{"compound": "sulfur trioxide", "space_group": "P2_1/c, no. 14", "system": "Pd_S, 1 in every 8 substituted", "method": "r2SCAN+rVV10", "remark": "doubtful: two programs disagree under rev-vdW-DF2", "substitution energy [eV]": 6.40}
{"compound": "Al2GaHf", "space_group": "I4/mmm, no. 139", "system": "Si_Al, 1 in every 18 substituted", "method": "r2SCAN+SOC", "D(E) averaged from about 0.4 eV below to about 0.4 eV above E_F [states/eV per atom]": 0.259}